GaN, Sc replacing Ga | DD-RSH-CAM | distance from the Sc atom to its nearest neighbour, N (charge 0) 2.03 Å | displacement of the Sc atom from the lattice site (charge 0) 0.04 Å
α-Si₃N₄, Sc replacing Si, on the 6c site with 4 N neighbours at a mean 1.74 Å | r²SCAN (remark: this charge state isn't settled) | distance from the Sc atom to its nearest neighbour, N (charge -3) 1.99 Å | displacement of the Sc atom from the lattice site (charge -3) 0.16 Å